First-principles data

DFT-PBEsol run on MnCrF5 (C2/c), substitutional cadmium impurity at the chromium site, doped with 16.7% cadmium finished: net spin moment of the cell = 44 μB, largest spin moment on one atom = 4.116 μB
DFT-HSE06 run on 4H-ZnS (P6_3mc), substitutional rhenium impurity at the zinc site (site 2 of 2), substitution level 1/16 (remark: doubtful) finished: net spin moment of the cell = 0.500 μB, largest spin moment on one atom = 0.367 μB
AM05 run on Sc2In3Ga3N8 (Cm), neutral indium vacancy (site 2 of 3), 32-atom simulation cell finished: net spin moment of the cell = 3 μB, largest spin moment on one atom = 0.798 μB
HLE17 run on AgNCO (P21/m), Hg substituting for Ag, 1 in 8 finished: net spin moment of the cell = 0.999 μB, largest spin moment on one atom = 0.411 μB
r²SCAN+rVV10 run on Al2PAs (P3m1), Sn substituting for Al (site 5 of 8), 1 in 32 (remark: doubtful: the moment doesn't fit the electron count, so bands are partly filled on this k-mesh) finished: net spin moment of the cell = 0.556 μB, largest spin moment on one atom = 0.081 μB
DFT (LDA) run on Ga2S2Te (I41md), Ta substituting for Ga, 1 in 16 finished: net spin moment of the cell = 2 μB, largest spin moment on one atom = 0.980 μB
r²SCAN+D3(BJ)-ATM run on CuSeO4 (C2/c), Te substituting for Se, 1 in 6 finished: net spin moment of the cell = 6 μB, largest spin moment on one atom = 0.697 μB
r²SCAN+D3(BJ)-ATM run on ZnAl2O4 spinel, substitutional silver impurity at the zinc site, substitution level 1/8 finished: net spin moment of the cell = 1 μB, largest spin moment on one atom = 0.391 μB
r²SCAN-L run on H2MnPCO6 (C2/m), substitutional platinum impurity at the manganese site, substitution level 1/4 finished: net spin moment of the cell = 17 μB, largest spin moment on one atom = 4.593 μB
DFT-HSE06 run on CsKNiC4N4 (C2/c), neutral potassium vacancy, 44-atom simulation cell finished: net spin moment of the cell = 1 μB
DFT-r2SCAN run on K2PdO2 (Cmc2_1), substitutional strontium impurity at the potassium site (18-fold site), substitution level 1/12 finished: net spin moment of the cell = 1 μB, largest spin moment on one atom = 0.336 μB
DFT-r2SCAN run on MnTeMoO6, neutral oxygen vacancy (site 3 of 3) in a sheet, 36-atom simulation cell finished: net spin moment of the cell = 20 μB, largest spin moment on one atom = 4.353 μB
DFT-PBEsol run on RbKAuSb (P2_1/m), neutral potassium vacancy, 32-atom simulation cell (remark: doubtful) finished: net spin moment of the cell = 0.252 μB
DFT-r2SCAN run on Mg2AgInS4 (I-42m), substitutional bismuth impurity at the sulfur site, doped with 12.5% bismuth finished: net spin moment of the cell = 1 μB, largest spin moment on one atom = 0.311 μB
r²SCAN+rVV10 run on MnPdO4 (P2_1/c), substitutional copper impurity at the palladium site, substitution level 1/6 (remark: doubtful: the moment doesn't fit the electron count, so bands are partly filled on this k-mesh) finished: net spin moment of the cell = 2.796 μB, largest spin moment on one atom = 2.486 μB
DFT-PBEsol run on Lu2MnSe4 (I4_1/amd), substitutional titanium impurity at the lutetium site, substitution level 1/8 (remark: doubtful) finished: net spin moment of the cell = 19.03 μB, largest spin moment on one atom = 4.213 μB
DFT (LDA) run on CdZn2O3 (P2_1), neutral zinc vacancy (site 1 of 2), 24-atom simulation cell (remark: doubtful: the moment doesn't fit the electron count, so bands are partly filled on this k-mesh) finished: net spin moment of the cell = 1.75 μB, largest spin moment on one atom = 0.331 μB
DFT-PBEsol run on scrutinyite (PbO2), substitutional magnesium impurity at the lead site, doped with 12.5% magnesium finished: net spin moment of the cell = 2.029 μB, largest spin moment on one atom = 0.381 μB
DFT-PBEsol run on chalcopyrite ZnSiP2 (I-42d), substitutional lead impurity at the zinc site, substitution level 1/8 (remark: doubtful) finished: net spin moment of the cell = 0.204 μB, largest spin moment on one atom = 0.026 μB
DFT-PBEsol run on SrRuOsO6 (P312), substitutional sulfur impurity at the oxygen site, doped with 16.7% sulfur finished: net spin moment of the cell = 0.000 μB, largest spin moment on one atom = 0.560 μB
DFT-r2SCAN run on Co2P2O7 (P2_1/c), neutral oxygen vacancy (site 1 of 4), 44-atom simulation cell (remark: not the ground state) finished: net spin moment of the cell = 24 μB, largest spin moment on one atom = 2.684 μB
DFT-HSE06 run on Sr2Cu2CoO2S2 (I4/mmm), substitutional nickel impurity at the copper site, substitution level 1/8 finished: net spin moment of the cell = 13 μB, largest spin moment on one atom = 2.590 μB
r²SCAN+rVV10 run on W3Se2Te4 (P3m1), substitutional arsenic impurity at the selenium site (site 2 of 2), substitution level 1/8 (remark: doubtful: the moment doesn't fit the electron count, so bands are partly filled on this k-mesh) finished: net spin moment of the cell = 0.693 μB, largest spin moment on one atom = 0.077 μB
r²SCAN+rVV10 run on SiO2 (I-42d), substitutional iron impurity at the silicon site, doped with 25% iron finished: net spin moment of the cell = 4 μB
DFT-r2SCAN run on MgZn6O7 (Cm), substitutional silver impurity at the zinc site (site 3 of 6), substitution level 1/18 finished: net spin moment of the cell = 1 μB, largest spin moment on one atom = 0.271 μB
DFT (LDA) run on Cd2SnO4 (Pbam), substitutional silver impurity at the cadmium site, substitution level 1/8 (remark: doubtful: the moment doesn't fit the electron count, so bands are partly filled on this k-mesh) finished: net spin moment of the cell = 0.581 μB, largest spin moment on one atom = 0.214 μB
OFR2 run on BaZrO3 (Imma), substitutional tantalum impurity at the zirconium site, substitution level 1/8 (remark: doubtful) finished: net spin moment of the cell = 0.253 μB, largest spin moment on one atom = 0.055 μB
r²SCAN+rVV10 run on InGaAlP3 (Pm), substitutional germanium impurity at the gallium site (site 1 of 2), substitution level 1/4 (remark: doubtful) finished: net spin moment of the cell = 0.311 μB, largest spin moment on one atom = 0.050 μB
DFT-PBEsol run on LaScBi2O6 (R3), substitutional silicon impurity at the bismuth site (site 2 of 2), substitution level 1/6 (remark: doubtful) finished: net spin moment of the cell = 0.125 μB, largest spin moment on one atom = 0.004 μB
HSE12s run on Rh3Ni (Pm-3m), substitutional silver impurity at the nickel site, substitution level 1/8 (remark: doubtful) finished: net spin moment of the cell = 40.05 μB
DFT (LDA) run on Cd8S5SeTe2 (Pmm2), As substituting for Te, 1 in 4 (remark: doubtful) finished: net spin moment of the cell = 0.336 μB, largest spin moment on one atom = 0.175 μB
r²SCAN+D4 run on Fr2CdSe2 (Ibam), substitutional gallium impurity at the cadmium site, substitution level 1/6 (remark: doubtful: the moment doesn't fit the electron count, so bands are partly filled on this k-mesh) finished: net spin moment of the cell = 0.889 μB, largest spin moment on one atom = 0.202 μB